First-principles data

When Mo_Al in corundum (Al2O3) (charge -1, spin 1, about C3 symmetry, nucleus: O with 4 Al at 1.85 to 1.98 Å, 3.8 Å from the atom with the most spin, mean of 3 alike) is calculated with r2SCAN on HSE06 geometries (remark: in a test radical the isotropic part was over 25% off the all-electron value), the isotropic hyperfine interaction with the oxygen-17 nucleus is -1.16 MHz and the anisotropic part b of the ¹⁷O hyperfine interaction (A∥ = a_iso + 2b) is -0.22 MHz.